When the reaction Ti(CH3)2Cp2* + H* → Ti(CH3)Cp2* + CH4* on Si-terminated C49-TiSi2(021) (axes a < c < b) is calculated with RPBE//rev-vdW-DF2 (remark: this method puts whole depositions too far uphill), the reaction energy (each species adsorbed separately) is -0.50 eV.
We ran optB88-vdW//rev-vdW-DF2 on CH3CH2I(ads) → C2H5(ads) + I(ads) on Ru(0001) at an O precoverage of 9.8 nm⁻² (simulation cell of 1.02 nm² in the surface plane) (remark: not checked against measurements; the layer rearranges into a higher form than its reference, and a lower one may exist) and found that its reaction energy (each species adsorbed separately) is -0.43 eV.
When the reaction Al(CH3)2Cl* → Al(CH3)2* + Cl* on Al-terminated D023-ZrAl3(110) is calculated with rev-vdW-DF2 (remark: this method puts whole depositions too far uphill), the reaction energy (each species adsorbed separately) is 0.02 eV.
When the reaction Si2Cl6* → SiCl2SiCl3* + Cl* on Ni/Si-terminated NiSi(010) (axes b < a < c) is calculated with r²SCAN+rVV10//rev-vdW-DF2 (remark: not checked against measurements), the reaction energy (each species adsorbed separately) is -1.72 eV.